First-principles data

Formula	Symmetry	Case	Functional	Remark	Result
the aqueous reaction NH2OH + SiH(OH)(SiH3)2 → Si(OH)(ONH2)(SiH3)2 + H2	-	undissociated molecules at 1 mol/L in pure water, no explicit solvent	PBE0-D3(BJ)/SMD//B3LYP-D4	checked against only a few measurements	reaction free energy at 25 °C -55.5 kJ mol⁻¹
Ta	P42/mnm	dissolved Cr	DFT-r2SCAN	this method missed its lab check	equilibrium Ea for interstitial diffusion, from the ground-state site 3.65 eV